Calculated properties

tetragonal CsZnTlCl4 (I4mm, #107) was studied in DFT (PBEsol), where its formation enthalpy equals -1.4 eV/atom.

tetragonal ordered InP0.25As0.5Sb0.25 (P-4m2, #115) was studied in PET-OMAD-S (machine-learned potential), where its formation enthalpy equals -0.1 eV/atom.

Within PET-OMAD-S (machine-learned potential), tetragonal Zr3NbN4 (I4/mmm, #139) is found to have a formation enthalpy of -1.8 eV/atom.

rhombohedral RhCo4 (R-3m, #166) was studied in PET-OMat-S (machine-learned potential), where its formation enthalpy equals 0.1 eV/atom.

Within r²SCAN+SOC, W3TiN4 (Pm) is found to have a formation enthalpy of -0.5 eV/atom.

Within DFT (r2SCAN), tetragonal Hf2CrIn (P4/mmm, #123) is found to have a formation enthalpy of -0.1 eV/atom.

Within hybrid DFT (HSE06), trigonal TiV2S4Se2 (P-3m1, #164) (remark: doubtful: it includes the strain energy of another functional's geometry) is found to have a formation enthalpy of -1.1 eV/atom.

SnSiGe5C (Pm) was studied in DFT (LDA) (remark: doubtful: it includes the strain energy of another functional's geometry), where its formation enthalpy equals 0.4 eV/atom.